PET-OMat-S (machine-learned potential) predicts that SnZnHf4 (space group C2/m, #12) has an E_form of -0.22 eV per atom.
PET-OMAD-S (machine-learned potential) gives Zr2Hf5N7 (space group R-3m, #166) an E_form of -1.95 eV per atom.
When HfSiO4 (hafnon (zircon structure), I41/amd) is measured, the formation enthalpy is -2050.6 kJ/mol (298 K, drop solution calorimetry). MACE-MPA-0 (machine-learned potential) predicts that HfSiO4 (space group P21, #4) has an E_form of -3.17 eV per atom.
GGA-PBE predicts that BiNaTe2 (space group R-3m, #166) has an E_form of -0.54 eV per atom.
PET-OMAD-S (machine-learned potential) predicts that Zr2Sn3Se10 (space group C2/m) (remark: doubtful: it includes the strain energy of another functional's geometry) has an E_form of -0.70 eV per atom.
GGA-PBE predicts that a two-dimensional structure of MoTaNb2S4Se4 has an E_form of -0.90 eV per atom.
r²SCAN predicts that ReThB4 (space group Cmmm, #65) has an E_form of -0.58 eV per atom.
PW91 gives ordered Li9Si2.5Ge1.5 (space group P3m1, #156) an E_form of -0.31 eV per atom.
MACE-MPA-0 (machine-learned potential) predicts that Ga5InAs6 (space group Pm, #6) has an E_form of -0.32 eV per atom.
GGA-PBE predicts that Ga8P5N3 (space group I-4m2) has an E_form of -0.23 eV per atom.
GGA-PBEsol predicts that Sn2Cu3Ag3 (space group Pm, #6) has an E_form of 0.03 eV per atom.
PW91 predicts that SnCuAg2 (space group P21/m, #11) (remark: doubtful: it includes the strain energy of another functional's geometry) has an E_form of 0.05 eV per atom.
As measured, NbGe2 (P6222) has a formation enthalpy of -20.8 kcal/mol (298 K). GGA-PBE gives NbGe2 (space group P6222) an E_form of -0.35 eV per atom.
GGA-PBEsol predicts that ordered Mg0.5Zn0.5Al2O4 (space group F-43m, #216) has an E_form of -2.92 eV per atom.
r2SCAN+rVV10 predicts that a two-dimensional structure of SnHfS2Se2 (space group Pm, #6) (1L) (remark: doubtful: it includes the strain energy of another functional's geometry) has an E_form of -0.99 eV per atom.
When HfN (Fm-3m) is measured, the formation enthalpy is -88.2 kcal/mol (B1, 298 K). GGA-PBEsol gives rock-salt HfN (space group Fm-3m, #225) an E_form of -1.95 eV per atom.
PET-OMat-S (machine-learned potential) predicts that ordered Hf0.5Ti0.5SeTe (space group Pm, #6) (remark: doubtful: it includes the strain energy of another functional's geometry) has an E_form of -0.98 eV per atom.
DFT-LDA gives Pb3Si3N8 (space group C2) (remark: doubtful: it includes the strain energy of another functional's geometry) an E_form of -0.15 eV per atom.
DFT-LDA predicts that LuOF (space group R-3m) has an E_form of -4.12 eV per atom.
MACE-MPA-0 (machine-learned potential) predicts that Cu2InScO4 (space group P-3m1) has an E_form of -1.89 eV per atom.
As measured, TiSi (orthorhombic, Pnma) has a formation enthalpy of -39.2 kcal/mol. GGA-PBE predicts that TiSi (space group Cmmm) has an E_form of -0.53 eV per atom.
r²SCAN gives Ga2PN (space group C2/m) an E_form of -0.25 eV per atom.
GGA-PBE gives Nb3ZrSi2C6 (space group P3m1, #156) an E_form of -0.03 eV per atom.
GGA-PBE predicts that Y2SrB2O7 (space group R32, #155) (remark: doubtful: it includes the strain energy of another functional's geometry) has an E_form of -2.94 eV per atom.